r2SCAN+rVV10 gives the reaction AsH2C(CH3)3(g) → AsHC(CH3)3* + H* (dissociative adsorption; AsHC(CH3)3 goes to the In atom and H to the As atom) at a threefold atom at the trench's edge and the dimer atom that it bears (bare In and bare As) on adsorbate-free InAs(001)-β2(2×4) (2.96 nm² surface cell) a d(As–In) at the TS (bond formed) of 2.65 Å, a d(H–As) at the TS (bond formed) of 1.86 Å, a TS bond length of the As–H bond that is cleaved of 1.80 Å and a lower bound on the imaginary frequency of the transition state of 703 1/cm.